Computed values

According to GGA-PBE, ordered In0.5Ga1.5SbN3 (No. 157) (remark: doubtful: it includes the strain energy of another functional's geometry) has an enthalpy of formation of 0.22 eV per atom.